Calculated properties

## monoclinic PbCu2(AsO4)(OH)3·2H2O (P2_1/c, No. 14)
HSE06 results
computed band-gap energy: 4.1 eV

## YMgGaS4 (Imma)
r2SCAN results
computed band-gap energy: 0.8 eV